| Formula | Case | Functional | Remark | Infrared intensity (per cell, field normal to the surface) [km/mol] |
|---|---|---|---|---|
| low-cristobalite SiO2(101) (single-silanol coverage: 4.9 nm⁻²) | band of the Si-O stretch of OH bonded to Si (mixed with the motion of the slab's own bonds; one mode per cell) at the reacting site before the step O-HfCl3* + H2S → O-HfCl2(SH)* + HCl (earlier: HfCl4 binds at O-H and loses Cl as HCl), cell area 1.6 nm² | DFT-PBEsol | not checked against measurements | 2.5 |